Calculated properties

- hydroxylated ZnO(10-10) surface of wurtzite with 3.0 terminal OH, 3.0 bridging OH and 3.0 H2O molecules per nm², Mo atom (in ClMoO2; bonded to 2 O and Cl, and to O of the surface) of reacted MoO2Cl2 (split into ClHMoO3 (with OH from the slab, with no bond to the surface) and Cl (on Zn)), coverage 0.75 per nm²: PBEsol ΔSCF on r2SCAN+rVV10 geometries (remark: its lab check passed, but had no case like this; its calibration, in a metal, may not carry over; other products may be lower; less sure, as electrons probably drifted into a level that the hole pulls down; functionals disagree widely; less sure for a transition metal in a compound) binding energy Eb of the molybdenum 3d5/2 level with respect to the vacuum level of the surface without adsorbates (calibrated to one measured line) 236.73 eV
- monoclinic Hf0.5Zr0.5O2 (P21/c) alloyed with Al and V at 9.38% and 9.38% of the metal sites, respectively, stress-free, one quasi-random Hf13Zr13Al3V3O64 cell: GGA-PBEsol direction-averaged clamped-strain static permittivity 21.5, minimum principal value of the static relative permittivity tensor at fixed strain 16.9, intermediate principal value of the clamped static dielectric tensor 22.9, highest principal static k value at fixed strain 24.8
- SiH3Cl* → SiH2Cl* + H* on Ni/Si-terminated NiSi(111) with 1.9 (Cp) per nm² already adsorbed, 1.54 nm² cell: harmonic transition-state theory on optB88-vdW//rev-vdW-DF2 (remark: the same calculation in rev-vdW-DF2 missed its lab check on clean surfaces' barriers; the surface itself rearranges) log10 of the reverse rate constant in s⁻¹ at 300 °C, per site at unit coverages -1.8, log10 of the unblocked reaction probability per gas-surface encounter at 300 °C (no blocking by the layer) -2.0
- indium gallium zinc oxide [P2/m, monoclinic], Ga–vacancy defect pair (Ga_Zn–V_In), with its cations ordered, on the In site with 6 O neighbours at a mean 2.19 Å, net spin 2 μB at charge 0 and 1 μB at charge -1: HSE06 (remark: one charge is never the lowest (negative U); the same atoms are lower as another defect; such values missed their lab check) ħΩ (charge 0, 0/-1 configuration coordinate) 26 meV, lattice relaxation energy in charge state -1, starting from the relaxed structure of charge state 0 1.33 eV, electron–phonon coupling strength (Huang–Rhys factor) in charge state -1, from the geometry of charge state 0 39, ħΩ (charge -1, 0/-1 configuration coordinate) 31 meV
- silanol-terminated SiO2 (α-cristobalite, (101) face) with 4.9 single ≡Si–OH sites per nm², Si atom (in C3H9O4Si; bonded to 2 O and C, and to O of the surface) of the adsorbed product of the step O-SiHMe(OEt)* + O3 → O-SiMe(OEt)(OOOH)* (earlier: SiHMe(OEt)2 binds at O-H and loses OEt as EtOH), coverage 0.61 per nm²: PBEsol ΔSCF on r2SCAN+rVV10 geometries (remark: its lab check passed, but had no case like this; the product may have lower forms) binding energy Eb of the silicon 2p3/2 level with respect to the vacuum level of the surface without adsorbates (calibrated to one measured line) 107.96 eV, Si 2p3/2 core-level shift with respect to the substrate line -0.44 eV
- elementary step Al(C2H5)I2* → AlI2* + C2H5* over Al/Cu-terminated η2-CuAl(001) with lattice axes ordered b < c < a: r2SCAN+rVV10//rev-vdW-DF2 (remark: the same calculation in rev-vdW-DF2 missed its lab check) intrinsic activation energy of the surface step, from the adsorbed reactant 0.57 eV, TS energy vs. gas-phase reactant -1.86 eV
- bare Co(0001) surface, ordered monolayer of the phosphonic acid C6H6F9O3P (R-PO(OH)2 → RPO3H* + ½ H2, R = 1H,1H,2H,2H-perfluorohexyl), 3.81 molecules per nm², 2 per cell: r2SCAN+rVV10 on rev-vdW-DF2 geometries (remark: not checked against measurements) reaction energy per molecule relative to the uncoated surface and gas-phase molecules (negative = favorable) -2.42 eV, work function Φ of the uncoated substrate 5.12 eV
- clean (111) facet of bixbyite-structured In2O3, surface O atom (bonded to N of the adsorbate; 1.7 Å above the adsorbate-free surface's top heavy atom) beside reacted NF3 (split into NO (with O from the slab, on O) and 3 × F (on In)), coverage 0.56 per nm²: r2SCAN ΔSCF on r2SCAN+rVV10 geometries (remark: its lab check passed, but had no case like this; other products may be lower; less sure, as electrons probably drifted into a level that the hole pulls down) binding energy Eb of the oxygen 1s level with respect to the vacuum level of the surface without adsorbates (calibrated to one measured line) 538.68 eV, O 1s core-level shift with respect to the substrate line 3.74 eV, core-hole screening contribution to the O 1s BE shift relative to the substrate signal 0.78 eV